TaAu₄ (C2/m), neutral gold-on-tantalum antisite defect (Au_Ta), supercell of 30 atoms, under gold-rich conditions
functional: DFT-HSE06
remark: doubtful: it includes the strain energy of another functional's geometry
defect formation energy: -0.50 eV

Bi5SbS4Te5 (P1), neutral Bi-on-Te antisite (next to 2 Bi and 1 Sb), 30-atom cell, from the pure elements
functional: r2SCAN+D3(BJ)
defect formation energy: 0.70 eV

Ti₄CrCN₄ (C2/m), neutral nitrogen vacancy defect (Vac_N) (next to 1 Cr and 5 Ti), 30-atom simulation cell, with respect to the elemental phases
functional: DFT-r2SCAN
remark: not the ground state; doubtful: it includes the strain energy of another functional's geometry
defect formation energy: 2.86 eV

ordered Ga₀.₅Al₀.₅As₀.₇₅Sb₀.₂₅ (Cmm2), neutral arsenic vacancy defect (Vac_As) (site 2 of 2), 32-atom simulation cell, with respect to the elemental phases
functional: PBEsol+D3
remark: doubtful: it includes the strain energy of another functional's geometry
defect formation energy: 3.15 eV

Ba₂Se₃ (Cmc2₁), neutral selenium vacancy defect (Vac_Se) (site 3 of 3), supercell of 30 atoms, under selenium-rich conditions
functional: PBEsol+D3(BJ)
remark: doubtful: it includes the strain energy of another functional's geometry
defect formation energy: 0.70 eV

AuCu₃ (Pmmm), neutral gold-on-copper antisite defect (Au_Cu) (next to 4 Au and 8 Cu), supercell of 32 atoms, under gold-rich conditions
functional: DFT-r2SCAN
defect formation energy: 0.15 eV

Al₄Ta₂C₅ (C2/m), neutral aluminum vacancy defect (Vac_Al) (4-fold site), 33-atom simulation cell, with respect to the elemental phases
functional: DFT-HSE06
remark: doubtful: it includes the strain energy of another functional's geometry
defect formation energy: 5.20 eV

ordered Cd₀.₅Zn₀.₅S (F-43m), neutral sulfur self-interstitial (Sᵢ), 32-atom simulation cell, with respect to the elemental phases
functional: AM05
remark: doubtful: it includes the strain energy of another functional's geometry
defect formation energy: 1.59 eV

B₂PSb (R3m), neutral antimony vacancy defect (Vac_Sb) (site 1 of 2), 32-atom simulation cell, with respect to the elemental phases
functional: DFT (LDA)
remark: doubtful: it includes the strain energy of another functional's geometry
defect formation energy: 4.49 eV

YRh2Bi2 (Pmmn), neutral Bi vacancy (10-fold site), 30-atom cell, from the pure elements
functional: MS1
remark: doubtful: it includes the strain energy of another functional's geometry
defect formation energy: 1.43 eV

CdS (R3m), neutral sulfur vacancy defect (Vac_S) (site 5 of 5), supercell of 40 atoms, under sulfur-rich conditions
functional: DFT-PBEsol
defect formation energy: 2.88 eV

ordered In₀.₆Ga₀.₄P₀.₄Sb₀.₆ (C2), neutral phosphorus-on-antimony antisite defect (P_Sb) (site 1 of 2), 30-atom simulation cell, with respect to the elemental phases
functional: DFT-PBEsol
defect formation energy: -0.18 eV

ordered Sn₀.₁₈₇₅Ge₀.₄₃₇₅Si₀.₃₇₅ (Cm), neutral tin vacancy defect (Vac_Sn) (site 3 of 3), 32-atom simulation cell, with respect to the elemental phases
functional: optB88-vdW
remark: doubtful: it includes the strain energy of another functional's geometry
defect formation energy: 0.65 eV

HfCuAl₅ (P4/mmm), neutral hafnium vacancy defect (Vac_Hf), 28-atom simulation cell, with respect to the elemental phases
functional: DFT-r2SCAN
defect formation energy: 1.07 eV

Cd₇S₄Se₂Te (R3m), neutral sulfur-on-selenium antisite defect (S_Se) (site 2 of 2), 42-atom simulation cell, with respect to the elemental phases
functional: SOGGA
remark: doubtful: it includes the strain energy of another functional's geometry
defect formation energy: -0.05 eV

LaYSc₂O₆ (Pmn2₁), neutral scandium-on-yttrium antisite defect (Sc_Y), 40-atom simulation cell, with respect to the elemental phases
functional: SevenNet-l3i5+D3(BJ) (machine-learned potential)
defect formation energy: 0.73 eV